Calculated properties

At the r2SCAN level, V3Mn3C in Fd-3m, no. 227 shows an energy of formation of -0.20 eV/atom. According to r2SCAN, Sr4Sn5W2O12 in P1, no. 1 (without spin polarization) has an energy of formation of -2.16 eV/atom. According to r2SCAN, MnAg2Au2 in C2/m has an energy of formation of -0.14 eV/atom. According to r²SCAN+U, Mn2AlO2F3 in Pca2_1, no. 29 has an energy of formation of -2.94 eV/atom. At the r2SCAN level, LiV6O15 in Cm, no. 8 shows an energy of formation of -2.50 eV/atom. According to r2SCAN, ScAlTiO5 in P21/c has an energy of formation of -3.43 eV/atom. According to r2SCAN, VTcO3 in R3c has an energy of formation of -2.06 eV/atom. According to r²SCAN+U, NiAl2O5 in P4/mmm has an energy of formation of -2.09 eV/atom. According to r²SCAN+U, V4SiO10 in P4_2/m, no. 84 has an energy of formation of -2.53 eV/atom. At the r2SCAN level, BaCo4N2 in P-1 shows an energy of formation of -0.24 eV/atom. At the r²SCAN+U level, Cu8Cd2Fe4Sc2Sb2O21 in P1, no. 1 shows an energy of formation of -1.57 eV/atom. At the r2SCAN level, Ta5F in P2/c, no. 13 (without spin polarization) shows an energy of formation of -0.60 eV/atom. According to r2SCAN, Pd2HfO5 in P-1, no. 2 has an energy of formation of -1.66 eV/atom. At the r²SCAN+rVV10 level, Ga2Ge3Bi5 in P1, no. 1 shows an energy of formation of 0.05 eV/atom. According to r2SCAN, TlGeSe3 in P31 has an energy of formation of -0.35 eV/atom. According to r2SCAN, DyZr3N2 in Amm2 has an energy of formation of -1.29 eV/atom. At the r2SCAN level, Zr2GeO2 in P-3m1, no. 164 shows an energy of formation of -2.37 eV/atom. At the r2SCAN level, AlGe4 in Cmcm, no. 63 shows an energy of formation of 0.02 eV/atom. At the r2SCAN level, LaSc3InN5 in P1, no. 1 shows an energy of formation of -1.56 eV/atom. According to r2SCAN, BiAlO3 in P212121 (no spin) has an energy of formation of -2.19 eV/atom. According to r2SCAN, BeB2N2 in Pnnm has an energy of formation of -0.54 eV/atom. According to r²SCAN+rVV10, FeIn2Se3S in P4_1, no. 76 has an energy of formation of -0.60 eV/atom. According to r2SCAN, La2TiAu4O2 in Pnma, no. 62 has an energy of formation of -1.75 eV/atom. According to r²SCAN+U, molybdenum(V) oxide in C2/c, no. 15 has an energy of formation of -1.93 eV/atom.